First-principles data

[r2SCAN+rVV10] Mo monomer on a monolayer of Pt strained pseudomorphically to Ir(111) (remark: functionals disagree on its spin; the added element's arrangement is assumed): minimum adatom–Pt distance at the TS of the lowest-barrier hop = 2.53 angstrom, adatom height at the transition state of the easiest hop, relative to the clean surface's outermost atom = 2.10 angstrom, q_Bader at the saddle point of the easiest hop = 0.80 e, absolute value of the Hirshfeld-projected spin moment on the adatom, easiest-hop TS = 3.56 Bohr magnetons
[r2SCAN+rVV10] a single W adatom on one layer of pseudomorphic Pt on W(110) (remark: the added element's arrangement is assumed): minimum adatom–Pt distance at the TS of the lowest-barrier hop = 2.35 angstrom, adatom height at the transition state of the easiest hop, relative to the clean surface's outermost atom = 1.71 angstrom, q_Bader at the saddle point of the easiest hop = 0.78 e, absolute value of the Hirshfeld-projected spin moment on the adatom, easiest-hop TS = 0.28 Bohr magnetons
[r2SCAN+rVV10] a single S adatom on Pt(111) (remark: the program warned about an electronic state): minimum adatom–Pt distance at the TS of the lowest-barrier hop = 2.21 angstrom, adatom height at the transition state of the easiest hop, relative to the clean surface's outermost atom = 1.60 angstrom, q_Bader at the saddle point of the easiest hop = -0.11 e, absolute value of the Hirshfeld-projected spin moment on the adatom, easiest-hop TS = 0.00 Bohr magnetons
[r2SCAN+rVV10] lone Pt adatom on a coherently strained 2 ML Pt overlayer on Ru(0001) (remark: the added element's arrangement is assumed): shortest distance to an Pt atom at the most stable adsorption site = 2.55 angstrom, adatom height at the lowest-energy site, relative to the outermost atom of the clean surface = 1.97 angstrom, Bader charge at the preferred adsorption site = 0.00 e, magnitude of the Hirshfeld atomic spin population N↑ − N↓ of the adatom at the minimum-energy site = 0.00 Bohr magnetons, energy in the hcp hollow less that in the fcc hollow = 0.158 eV